Simulation summary

1. gaseous MoOBr4: PBE0-D3(BJ) dipole moment μ 0.30 D, orbital energy of the HOMO, ε_HOMO -7.97 eV, calculated E_LUMO − E_HOMO 2.43 eV, ZPE 18.4 kJ/mol, standard molar entropy at 298 K 423 J/(mol K)
2. the gas-phase ion-pair formation e⁻ + i-Si4H10 → Si(SiH3)3⁺ + H⁻ + e⁻: CCSD(T)//ωB97X-D3(BJ) (remark: not checked against measurements) thermodynamic threshold (T = 0 K) 10.11 eV
3. interstitial H in amorphous InGaZnO4 (cooled at 270 K/ps), 168-atom sample no. 3: HSE06 hybrid DFT (remark: a learned potential made the glass; the activation energy is too high, to judge by measurements) long-range migration enthalpy E_m from the ground-state site, q = +1 1.60 eV
4. low-cristobalite SiO₂(101) with 4.9 single silanol groups per square nanometre, reaction O-Hf(NEtMe)3* + H2Se → O-Hf(NEtMe)2(SeH)* + HNEtMe (co-reactant's ligand exchange; following O-H* + Hf(NEtMe)4 → O-Hf(NEtMe)3* + HNEtMe; the grafted Hf is bonded to one O and one OH of the surface), 1.63 nm² supercell: transition-state theory on rev-vdW-DF2//r2SCAN+rVV10 (remark: r2SCAN+rVV10 missed its lab check on barriers; a lower path may exist) log10 of the rate in s⁻¹ per unoccupied site for gas-phase reactant at 1 Torr crossing the barrier at 100 °C -1.0, log10 of the rate in s⁻¹ per unoccupied site for gas-phase reactant at 1 Torr crossing the barrier at 200 °C -0.4, log10 of the rate in s⁻¹ per unoccupied site for gas-phase reactant at 1 Torr crossing the barrier at 300 °C 0.1, log10 of the rate in s⁻¹ per unoccupied site for gas-phase reactant at 1 Torr crossing the barrier at 400 °C 0.4, log10 of the rate coefficient in s⁻¹ for crossing the barrier out of the adsorbed state at 100 °C 4.5, log10 of the rate coefficient in s⁻¹ for crossing the barrier out of the adsorbed state at 200 °C 6.1